DFT results

[r2SCANh] Sn7SbO16 (space group Immm, No. 71): density ρ = 6.88 g/cm^3, energy relative to the most stable decomposition products = 41 meV atom⁻¹
[r²SCAN] Ir4Zn3Si (space group Im-3m, No. 229): density ρ = 15.51 g/cm^3, cohesive energy Ec = 5.04 eV/atom, DOS(EF) = 0.23 per eV per atom
[r²SCAN] SrCu2Zn3 (space group P6/mmm): density ρ = 6.62 g/cm^3, energy relative to the most stable decomposition products = 28 meV atom⁻¹, cohesive energy Ec = 2.51 eV/atom, DOS(EF) = 0.53 per eV per atom
[r²SCAN] CoAs (space group Pnma, No. 62): density ρ = 8.42 g/cm^3, energy relative to the most stable decomposition products = 17 meV atom⁻¹, cohesive energy Ec = 3.99 eV/atom, DOS(EF) = 0.35 per eV per atom [experimental value: density 8.22 g/cm³ (orthorhombic, 298 K)]
[r²SCAN] ZnInAlTe4 (space group I-4): density ρ = 5.18 g/cm^3, energy relative to the most stable decomposition products = -1 meV atom⁻¹, cohesive energy Ec = 2.91 eV/atom
[r2SCAN+rVV10] HgSbP (space group P3m1, No. 156): density ρ = 8.17 g/cm^3, energy relative to the most stable decomposition products = 122 meV atom⁻¹, cohesive energy Ec = 2.24 eV/atom, DOS(EF) = 0.26 per eV per atom
[r2SCAN+rVV10] K3Ca2Cl7 (space group I4/mmm, No. 139): density ρ = 2.02 g/cm^3, energy relative to the most stable decomposition products = 60 meV atom⁻¹, cohesive energy Ec = 3.88 eV/atom
[r²SCAN] Li2NbO3 (space group Immm, No. 71): density ρ = 4.69 g/cm^3, energy relative to the most stable decomposition products = 82 meV atom⁻¹, cohesive energy Ec = 5.56 eV/atom, DOS(EF) = 0.22 per eV per atom
[r²SCAN] Heusler Co2FeSi: density ρ = 7.63 g/cm^3, energy relative to the most stable decomposition products = -43 meV atom⁻¹, cohesive energy Ec = 5.11 eV/atom, DOS(EF) = 0.17 per eV per atom
[r2SCAN+rVV10] BiInTe (space group Pbam, No. 55): density ρ = 7.17 g/cm^3, energy relative to the most stable decomposition products = -15 meV atom⁻¹, cohesive energy Ec = 2.87 eV/atom
[r2SCAN+rVV10] chalcopyrite MgSiAs2: density ρ = 3.63 g/cm^3, energy relative to the most stable decomposition products = -22 meV atom⁻¹, cohesive energy Ec = 3.60 eV/atom
[r²SCAN] GaGeO3 (space group P-31m, No. 162): density ρ = 5.05 g/cm^3, energy relative to the most stable decomposition products = 46 meV atom⁻¹, cohesive energy Ec = 4.82 eV/atom
[HSE] KNaNdTaO5 (space group P4/nmm, No. 129): density ρ = 5.67 g/cm^3, energy relative to the most stable decomposition products = -23 meV atom⁻¹
[r2SCAN+rVV10] β-Mg3As2 (space group P-3m1, No. 164): density ρ = 3.52 g/cm^3, energy relative to the most stable decomposition products = 20 meV atom⁻¹, cohesive energy Ec = 3.07 eV/atom [experimental value: Mg3As2 (phase not stated): density 3.15 g/cm³ (298 K)]
[r²SCAN] MnRhAl2 (space group P4/mmm, No. 123): density ρ = 6.56 g/cm^3, energy relative to the most stable decomposition products = 35 meV atom⁻¹, cohesive energy Ec = 4.67 eV/atom, DOS(EF) = 0.32 per eV per atom
[r²SCAN] YbAgAl2 (space group R-3m, No. 166): density ρ = 7.13 g/cm^3, energy relative to the most stable decomposition products = 5 meV atom⁻¹, cohesive energy Ec = 3.41 eV/atom, DOS(EF) = 0.65 per eV per atom
[r2SCAN+U] Rb2VO3 (space group Cmcm, No. 63): density ρ = 4.39 g/cm^3, energy relative to the most stable decomposition products = 20 meV atom⁻¹
[r²SCAN] B2 HfRu (space group Pm-3m, No. 221): density ρ = 13.77 g/cm^3, energy relative to the most stable decomposition products = -289 meV atom⁻¹, cohesive energy Ec = 7.19 eV/atom, DOS(EF) = 0.17 per eV per atom
[r²SCAN] Cu7S4 (space group Pnma): density ρ = 5.70 g/cm^3, energy relative to the most stable decomposition products = 6 meV atom⁻¹, cohesive energy Ec = 3.79 eV/atom, DOS(EF) = 0.39 per eV per atom [experimental value: density 5.68 g/cm³ (anilite, X-ray density)]
[r²SCAN] Y2MgGe2 (space group P4/mbm): density ρ = 5.15 g/cm^3, energy relative to the most stable decomposition products = -26 meV atom⁻¹, cohesive energy Ec = 4.42 eV/atom, DOS(EF) = 0.25 per eV per atom
[r²SCAN] Sr5LaO6 (space group C2/m, No. 12): density ρ = 5.44 g/cm^3, energy relative to the most stable decomposition products = 43 meV atom⁻¹, cohesive energy Ec = 5.45 eV/atom, DOS(EF) = 0.18 per eV per atom
[r2SCAN+rVV10] ErCoGa (space group Pnma, No. 62): density ρ = 9.50 g/cm^3, energy relative to the most stable decomposition products = 11 meV atom⁻¹, DOS(EF) = 0.62 per eV per atom
[r²SCAN] Ti2TaC3 (space group Immm, No. 71): density ρ = 8.26 g/cm^3, cohesive energy Ec = 7.65 eV/atom, DOS(EF) = 0.253 per eV per atom
[r2SCANh] Sn7TaO16 (space group C2): density ρ = 7.35 g/cm^3, energy relative to the most stable decomposition products = 67 meV atom⁻¹
[r2SCAN+rVV10] Cu3ZrSe3 (space group P-1, No. 2): density ρ = 6.73 g/cm^3, energy relative to the most stable decomposition products = 167 meV atom⁻¹, cohesive energy Ec = 4.37 eV/atom
[r²SCAN] ScPtCd (space group P-62m, No. 189): density ρ = 10.13 g/cm^3, energy relative to the most stable decomposition products = 65 meV atom⁻¹, cohesive energy Ec = 4.41 eV/atom, DOS(EF) = 0.84 per eV per atom
[r²SCAN] Mg2Zr3TiC2 (space group P3m1, No. 156): density ρ = 4.49 g/cm^3, energy relative to the most stable decomposition products = 59 meV atom⁻¹, cohesive energy Ec = 5.56 eV/atom, DOS(EF) = 0.69 per eV per atom
[r²SCAN] TaSi (space group Immm, No. 71): density ρ = 10.60 g/cm^3, energy relative to the most stable decomposition products = 91 meV atom⁻¹, cohesive energy Ec = 6.80 eV/atom, DOS(EF) = 0.14 per eV per atom
[r²SCAN] Y2Fe2Ga2C (space group C2/m): density ρ = 6.21 g/cm^3, energy relative to the most stable decomposition products = 21 meV atom⁻¹, cohesive energy Ec = 4.87 eV/atom, DOS(EF) = 0.56 per eV per atom
[r2SCAN+rVV10] Mg3Hg12NiSe16 (space group Fmm2, No. 42): density ρ = 7.11 g/cm^3, energy relative to the most stable decomposition products = 52 meV atom⁻¹, cohesive energy Ec = 2.39 eV/atom
[r²SCAN] Ta9Nb18SiB36 (space group Imm2, No. 44), no spin: density ρ = 9.17 g/cm^3, cohesive energy Ec = 7.18 eV/atom, DOS(EF) = 0.299 per eV per atom
[r2SCAN+U] Sc3VO6 (space group R-3, No. 148): density ρ = 4.07 g/cm^3, energy relative to the most stable decomposition products = 3 meV atom⁻¹